C10H18CaO5 (P-1) by r2SCAN+rVV10 => elastic constant (C44) 24.0 GPa, elastic constant (C55) 4.9 GPa, elastic constant (C66) 9.0 GPa, elastic constant (C14) 5.2 GPa, elastic constant (C15) -1.2 GPa, elastic constant (C16) 3.4 GPa
Ca2Pd4Zn5 (Fmmm) by r²SCAN => elastic constant (C11) 124 GPa, elastic constant (C12) 57.6 GPa, elastic constant (C13) 74.5 GPa, elastic constant (C22) 105 GPa, elastic constant (C23) 74.7 GPa, elastic constant (C33) 152 GPa
CaGeSiO5 (C2/c) by r²SCAN => elastic constant (C44) 33.3 GPa, elastic constant (C55) 104 GPa, elastic constant (C66) 79.7 GPa, elastic constant (C15) 45.9 GPa, elastic constant (C25) 9.6 GPa, elastic constant (C35) -11.6 GPa
Pd2IrSe6 (C2/m) by r2SCAN+rVV10 => elastic constant (C11) 86.3 GPa, elastic constant (C12) 35.2 GPa, elastic constant (C13) 52.1 GPa, elastic constant (C22) 163 GPa, elastic constant (C23) 63.8 GPa, elastic constant (C33) 105 GPa
LaPd7Cu5 (Imm2) by r²SCAN => elastic constant (C11) 215 GPa, elastic constant (C12) 114 GPa, elastic constant (C13) 113 GPa, elastic constant (C22) 229 GPa, elastic constant (C23) 111 GPa, elastic constant (C33) 244 GPa
YBi7Ti6O24 (P1) by r²SCAN => elastic constant (C24) 7.0 GPa, elastic constant (C25) 0.9 GPa, elastic constant (C26) -4.2 GPa, elastic constant (C34) 8.3 GPa, elastic constant (C35) 1.5 GPa, elastic constant (C36) -2.0 GPa
Ca2TiO4 (Pnma) by r²SCAN => elastic constant (C44) 46.1 GPa, elastic constant (C55) 51.3 GPa, elastic constant (C66) 42.3 GPa
Fe3(AsO4)2(O2)4 (P1) by r2SCAN+U => elastic constant (C45) -1.1 GPa, elastic constant (C46) -6.7 GPa, elastic constant (C56) -3.1 GPa
CaMg6Cu6 (Immm) by r²SCAN => elastic constant (C44) 17.4 GPa, elastic constant (C55) 33.3 GPa, elastic constant (C66) 20.3 GPa
Sn5O6 (P21/c) by r2SCAN+rVV10 => elastic constant (C46) -5.9 GPa
IrPd2Al8 (C2/m) by r²SCAN => elastic constant (C44) 68.5 GPa, elastic constant (C55) 63.1 GPa, elastic constant (C66) 39.2 GPa, elastic constant (C15) 3.2 GPa, elastic constant (C25) 9.4 GPa, elastic constant (C35) 1.0 GPa
Ni2As2O7 (P1) by r2SCAN+U => elastic constant (C24) 14.1 GPa, elastic constant (C25) 8.3 GPa, elastic constant (C26) 4.9 GPa, elastic constant (C34) 1.4 GPa, elastic constant (C35) -12.1 GPa, elastic constant (C36) 4.4 GPa
La3Sc5 (Cmmm) by r²SCAN => elastic constant (C11) 44.4 GPa, elastic constant (C12) 35.9 GPa, elastic constant (C13) 35.6 GPa, elastic constant (C22) 68.4 GPa, elastic constant (C23) 12.2 GPa, elastic constant (C33) 71.9 GPa
TaNi2Ir (Cmcm) by r²SCAN => elastic constant (C11) 460 GPa, elastic constant (C12) 201 GPa, elastic constant (C13) 185 GPa, elastic constant (C22) 437 GPa, elastic constant (C23) 155 GPa, elastic constant (C33) 485 GPa
Mg5Pd6As (Cmmm) by r²SCAN => elastic constant (C44) 59.6 GPa, elastic constant (C55) 54.9 GPa, elastic constant (C66) 2.2 GPa
Fe2Ni2Cu (C2/m) by r²SCAN => elastic constant (C46) -5.7 GPa
KTlCdGeTe4 (I222) by r2SCAN+rVV10 => elastic constant (C44) 13.4 GPa, elastic constant (C55) 13.5 GPa, elastic constant (C66) 13.1 GPa
Co4NiPt4 (I4/mmm) by r²SCAN => elastic constant (C11) 370 GPa, elastic constant (C12) 138 GPa, elastic constant (C13) 200 GPa, elastic constant (C33) 279 GPa, elastic constant (C44) 126 GPa, elastic constant (C66) 55.0 GPa
MgCo5(P2O7)4 (P-1) by r2SCAN+U => elastic constant (C44) 31.0 GPa, elastic constant (C55) 19.8 GPa, elastic constant (C66) 28.4 GPa, elastic constant (C14) -8.7 GPa, elastic constant (C15) 4.7 GPa, elastic constant (C16) 5.7 GPa
La2CoO5 (P1) by r2SCAN+U => elastic constant (C11) 127 GPa, elastic constant (C12) 71.5 GPa, elastic constant (C13) 67.2 GPa, elastic constant (C22) 145 GPa, elastic constant (C23) 60.3 GPa, elastic constant (C33) 162 GPa
Ba2CuAgAs2 (P-6m2) by r2SCAN+rVV10 => elastic constant (C11) 117 GPa, elastic constant (C12) 39.9 GPa, elastic constant (C13) 30.2 GPa, elastic constant (C33) 81.9 GPa, elastic constant (C44) 33.8 GPa
Pb6LaO7Br (Cmcm) by r2SCAN+rVV10 => elastic constant (C44) 19.6 GPa, elastic constant (C55) 22.7 GPa, elastic constant (C66) 17.6 GPa
Y12Co6Pb (Im-3) by r²SCAN => elastic constant (C11) 103 GPa, elastic constant (C12) 30.8 GPa, elastic constant (C44) 33.9 GPa
Cu5Zn4 (I4/mmm) by r²SCAN => elastic constant (C11) 216 GPa, elastic constant (C12) 56.6 GPa, elastic constant (C13) 125 GPa, elastic constant (C33) 152 GPa, elastic constant (C44) 77.4 GPa, elastic constant (C66) 12.7 GPa
Janus SnSeS by r2SCAN+rVV10 => elastic constant (C11) 122 GPa, elastic constant (C12) 33.4 GPa, elastic constant (C13) 12.1 GPa, elastic constant (C33) 28.3 GPa, elastic constant (C44) 9.2 GPa, elastic constant (C14) -0.9 GPa
AgFeCr4Se8 (F-43m) by r²SCAN => elastic constant (C11) 105 GPa, elastic constant (C12) 58.7 GPa, elastic constant (C44) 32.1 GPa
SrSnSe3 (Pnma) by r2SCAN+rVV10 => elastic constant (C44) 30.8 GPa, elastic constant (C55) 26.2 GPa, elastic constant (C66) 35.3 GPa
Sc6Zn5In (Immm) by r²SCAN => elastic constant (C44) 75.2 GPa, elastic constant (C55) 22.6 GPa, elastic constant (C66) 75.1 GPa
CrPd6Sb (P4/mmm) by r²SCAN => elastic constant (C11) 211 GPa, elastic constant (C12) 142 GPa, elastic constant (C13) 143 GPa, elastic constant (C33) 210 GPa, elastic constant (C44) 76.1 GPa, elastic constant (C66) 65.3 GPa
TaMnNi2 (P4/mmm) by r²SCAN => elastic constant (C11) 267 GPa, elastic constant (C12) 171 GPa, elastic constant (C13) 149 GPa, elastic constant (C33) 350 GPa, elastic constant (C44) 139 GPa, elastic constant (C66) 142 GPa
DyPd2Si (Pnma) by r²SCAN => elastic constant (C44) 44.8 GPa, elastic constant (C55) 65.1 GPa, elastic constant (C66) 52.8 GPa
Ba5RhIn (C2/c) by r²SCAN (remark: elastically unstable) => elastic constant (C11) 26.7 GPa, elastic constant (C12) 8.4 GPa, elastic constant (C13) 8.5 GPa, elastic constant (C22) 19.3 GPa, elastic constant (C23) 9.3 GPa, elastic constant (C33) 24.2 GPa